Computed values

compound & symmetry & case & method & remark & result \\
\hline
Pb₂Sn₄S₃Se₃ & P3̄m1 & As substitutional on Se (next to 6 Sn), 1 in 9 & SOGGA11 & - & computed highest occupied to lowest unoccupied eigenvalue gap 0.000 eV \\
HCuTlSeO₅ & P2₁/m & Al substitutional on Tl, 1 in 4 & HISS & not the ground state & computed highest occupied to lowest unoccupied eigenvalue gap 2.159 eV; net spin magnetic moment per cell 2 μ_B; largest on-site spin moment 0.796 μ_B \\
CeIrSb & Pnma & - & HSE06 hybrid DFT & - & computed highest occupied to lowest unoccupied eigenvalue gap 0.000 eV \\
In₆GaNAs₆ & P1 & neutral As on the In site (site 3 of 6), 42-atom cell & HSE06 hybrid DFT & - & computed highest occupied to lowest unoccupied eigenvalue gap 0.000 eV \\
chalcopyrite CdGeAs₂ & I4̄2d & Zn substitutional on Cd, 1 in 10 & r2SCAN+rVV10 & - & computed highest occupied to lowest unoccupied eigenvalue gap 0.200 eV \\
ZrS & I4₁md & Bi substitutional on Zr, 1 in 18 & r2SCAN+D3(BJ)-ATM & - & computed highest occupied to lowest unoccupied eigenvalue gap 0.000 eV \\
CaAl₂O₄ & P2₁/m & H substitutional on O (site 3 of 4), 12.5% H & HSE06 hybrid DFT & doubtful & computed highest occupied to lowest unoccupied eigenvalue gap 0.420 eV \\
Sn₃Se₃S & - & neutral Sn on the Se site (2-fold site) in a sheet, 28-atom cell & DFT (PBEsol) & - & computed highest occupied to lowest unoccupied eigenvalue gap 0.134 eV \\
Ga6Al2NP7 & Cm & neutral Al vacancy (site 2 of 2), 48-atom cell & TM & - & computed highest occupied to lowest unoccupied eigenvalue gap 0.000 eV \\
ordered Sn₀.₄₃₇₅Si₀.₅₆₂₅ & Cm & neutral Si monovacancy (site 4 of 9), 48-atom cell & HSE06 hybrid DFT & doubtful: the moment doesn't fit the electron count, so bands are partly filled on this k-mesh & computed highest occupied to lowest unoccupied eigenvalue gap 0.000 eV; net spin magnetic moment per cell 1 μ_B; largest on-site spin moment 0.118 μ_B \\
Ge₃Si₁₁ & Cm & neutral Si monovacancy (site 3 of 11), 28-atom cell & GFN1-xTB (tight binding) & - & computed highest occupied to lowest unoccupied eigenvalue gap 0.000 eV \\
ScInS₃ & Cc & Cl substitutional on S (next to 2 In and 1 Sc), 1 in 18 & DD-r2SCANH & - & computed highest occupied to lowest unoccupied eigenvalue gap 0.000 eV \\
ordered Sn₀.₁₈₇₅Ge₀.₆₈₇₅Si₀.₁₂₅ & P3m1 & neutral Ge monovacancy (site 6 of 11), 48-atom cell & HSE06 hybrid DFT & - & computed highest occupied to lowest unoccupied eigenvalue gap 0.000 eV; largest on-site spin moment 0.129 μ_B \\
CdAs₂ & I4₁22 & Nb substitutional on Cd, 1 in 8 & DD-RSH-CAM & doubtful: the moment doesn't fit the electron count, so bands are partly filled on this k-mesh & computed highest occupied to lowest unoccupied eigenvalue gap 0.000 eV; net spin magnetic moment per cell 2 μ_B; largest on-site spin moment 1.403 μ_B \\
ScCo & Pm-3m & - & SCAN+rVV10 & doubtful: the moment doesn't fit the electron count, so bands are partly filled on this k-mesh & computed highest occupied to lowest unoccupied eigenvalue gap 0.000 eV \\
Rb₂AuCl & R3̄m & Se substitutional on Cl, 1 in 7 & DSH & - & computed highest occupied to lowest unoccupied eigenvalue gap 2.635 eV; net spin magnetic moment per cell 1 μ_B; largest on-site spin moment 0.846 μ_B \\
Hg₃SeTe₂ & Imm2 & Zn substitutional on Hg (next to 2 Se and 2 Te), 1 in 15 & DFT (PBEsol) & - & computed highest occupied to lowest unoccupied eigenvalue gap 0.000 eV \\
theta-Al2O3 & C2/m & W substituting for Al (4-fold site), 1 in 12 & PBEsol0 & - & computed highest occupied to lowest unoccupied eigenvalue gap 2.982 eV; net spin magnetic moment per cell 3 μ_B; largest on-site spin moment 2.271 μ_B \\
RbInBiH & R3m & neutral Bi monovacancy, 32-atom cell & r2SCAN+D3(BJ) & doubtful: the moment doesn't fit the electron count, so bands are partly filled on this k-mesh & computed highest occupied to lowest unoccupied eigenvalue gap 0.000 eV \\
Bi₂SbGaTe₆ & - & As substitutional on Te (site 5 of 6) in a sheet, 1 in 12 & HSE06 hybrid DFT & - & computed highest occupied to lowest unoccupied eigenvalue gap 0.000 eV \\
ordered In₀.₇₅Ga₀.₂₅Sb & P4̄m2 & neutral In monovacancy (site 1 of 2), 32-atom cell & LAK & - & computed highest occupied to lowest unoccupied eigenvalue gap 0.000 eV \\
Ga₂Al₂P₃As & Cmm2 & neutral Al on the As site, 32-atom cell & DFT (PBEsol) & doubtful: the moment doesn't fit the electron count, so bands are partly filled on this k-mesh & computed highest occupied to lowest unoccupied eigenvalue gap 0.000 eV \\
V₅S₈ & C2/m & Zr substitutional on vanadium (site 1 of 3), 1 in 10 & r2SCAN meta-GGA & - & computed highest occupied to lowest unoccupied eigenvalue gap 0.087 eV \\
K₄CdCl₆ & R3̄c & neutral Cd self-interstitial, 44-atom cell & HSE06 hybrid DFT & - & computed highest occupied to lowest unoccupied eigenvalue gap 2.892 eV \\
YCrO₄F & C2/m & Br substitutional on O (site 1 of 3), 1 in 16 & DFT (PBEsol) & - & computed highest occupied to lowest unoccupied eigenvalue gap 0.313 eV \\
Al6PAs3Sb2 & Pm & neutral Sb vacancy (site 2 of 2), 24-atom cell & HSE06 hybrid DFT & - & computed highest occupied to lowest unoccupied eigenvalue gap 0.000 eV \\
half-Heusler GdNiBi & - & - & HSE06 hybrid DFT & - & computed highest occupied to lowest unoccupied eigenvalue gap 0.193 eV; largest on-site spin moment 7.099 μ_B \\
Ge₇C & Imm2 & neutral Ge monovacancy (site 5 of 7), 32-atom cell & HSE06 hybrid DFT & - & computed highest occupied to lowest unoccupied eigenvalue gap 0.000 eV \\
NaLiTa₂S₄ & P3̄m1 & neutral Ta on the Na site, 72-atom cell & DFT (PBEsol) & - & computed highest occupied to lowest unoccupied eigenvalue gap 0.186 eV \\
K₂NaYI₆ & R3 & Te substitutional on I (site 2 of 2), 1 in 18 & ωB97X & - & computed highest occupied to lowest unoccupied eigenvalue gap 5.782 eV; net spin magnetic moment per cell 1 μ_B; largest on-site spin moment 0.581 μ_B \\
Sc₂Zn₂O₅ & P3̄m1 & neutral Zn monovacancy, 36-atom cell & DD-RSH-CAM & doubtful: the k-mesh, or the interpolation on it, may be too coarse & computed highest occupied to lowest unoccupied eigenvalue gap 0.965 eV \\
BaSc₂Te₄ & Cmcm & Zr substitutional on Sc, 1 in 8 & DFT (PBEsol) & doubtful: it relaxed to a cell whose proportions differ from the given one's by over 8% & computed highest occupied to lowest unoccupied eigenvalue gap 0.000 eV \\